Computed values

compound, symmetry, system, method, remark, result
tetragonal Pb2TiHfO6, "P4/mmm, no. 123", under an applied pressure of 8 GPa, r²SCAN, -, hole eff. mass (directional harmonic avg.) 0.443 m₀
orthorhombic Pb2BiTaO6, "Amm2, no. 38", under biaxial strain of -0.75% in the (001) plane, PBE, doubtful, hole eff. mass (directional harmonic avg.) 0.592 m₀
monoclinic HfGe2Si3N8, "C2, no. 5", under biaxial strain of -2% in the (001) plane, PBEsol, doubtful, hole eff. mass (directional harmonic avg.) 1.431 m₀
wurtzite BN, -, uniaxial strain ε = -2.4% along [1-100], PBE, -, hole eff. mass (directional harmonic avg.) 0.685 m₀; energy difference ΔE with respect to the unstrained lattice 10.31 meV atom⁻¹; uniaxial stress (tension positive) -22.93 GPa
tetragonal Ba2CaWO6, "I4/m, no. 87", under biaxial strain of +2.4% in the (110) plane, WC, doubtful, hole eff. mass (directional harmonic avg.) 4.851 m₀
trigonal ScInAlN3, "P3m1, no. 156", -, PBE, -, hole eff. mass (directional harmonic avg.) 0.707 m₀
matlockite PbFCl, -, under an applied pressure of 2 GPa, PBE, doubtful, hole eff. mass (directional harmonic avg.) 0.877 m₀
monoclinic Pb2ZnO3, "C2/m, no. 12", at the lattice parameters of Sn2ZnO3, PBEsol+D3(BJ), -, hole eff. mass (directional harmonic avg.) 0.916 m₀
triclinic Li3AlAs2Mo2O14, "P-1, no. 2", -, PBE, doubtful, hole eff. mass (directional harmonic avg.) 2.793 m₀
monoclinic Mo4SSeTe6, "Pm, no. 6", uniaxial strain ε = +0.75% along [010], rev-vdW-DF2, -, hole eff. mass (directional harmonic avg.) 1.935 m₀; energy difference ΔE with respect to the unstrained lattice 0.490 meV atom⁻¹; uniaxial stress (tension positive) 0.940 GPa
tetragonal Hf2ZrTiSe8, "P-42m, no. 111", -, PBE+U, doubtful, hole eff. mass (directional harmonic avg.) 0.630 m₀
CsInI4, Cmmm, -, r²SCAN, -, hole eff. mass (directional harmonic avg.) 2.352 m₀
β-tridymite SiO2, P63/mmc, -, PBE+D3(BJ), doubtful, hole eff. mass (directional harmonic avg.) 1.471 m₀
trigonal Zn3SeTe2, "P3m1, no. 156", -, mBJ, -, hole eff. mass (directional harmonic avg.) 0.328 m₀
Ge4SSe3, Cc, -, rev-vdW-DF2, -, hole eff. mass (directional harmonic avg.) 0.646 m₀; relative energy E_rel (reference: Pm ordering) -0.480 meV atom⁻¹
tetragonal BaSrZrTiO6, "P42/m, no. 84", -, PBE, doubtful, hole eff. mass (directional harmonic avg.) 1.257 m₀